Calculated properties

GW (G0W0@LDA) run on rock-salt rubidium chloride (#225), at 4.5 GPa finished: theoretical electronic band gap = 8.2 eV [expt.: RbCl (Fm-3m) at ambient pressure: band gap 8.3 eV]
GGA-PBE run on Ru5Rh (Pmm2), +2% biaxial strain in the (001) plane, other dimensions held finished: theoretical electronic band gap = 0.0 eV